Computed values

PBEsol+DMFT predicts that the point defect Os_Fe (site 2 of 3) in Fe6GaSi (P4/mmm) (x_Os = 8.33%) has a largest lasting moment of a d shell in the paramagnet of 2.352 μB and a largest instantaneous moment of a d shell of 2.625 μB.

PBEsol+DMFT gives a (1 0 0)-oriented MnFeAl2 surface (I-4m2) (7.2 Å thick layer) a largest lasting moment of a d shell in the paramagnet of 3.487 μB and a largest instantaneous moment of a d shell of 3.628 μB.

PBEsol+DMFT predicts that the (10-11) surface of Ni2AuSn2Sb2 (R-3m) (3.7 Å film) has a largest lasting moment of a d shell in the paramagnet of 0.063 μB, a largest instantaneous moment of a d shell of 0.949 μB and a mass enhancement of the quasiparticles of 1.148.

PBEsol+DMFT gives a (10-10)-oriented Ba2TiMnSe6 surface (P-3m1) (12.0 Å thick layer) (remark: not the ground state) a largest lasting moment of a d shell in the paramagnet of 2.964 μB and a largest instantaneous moment of a d shell of 3.233 μB.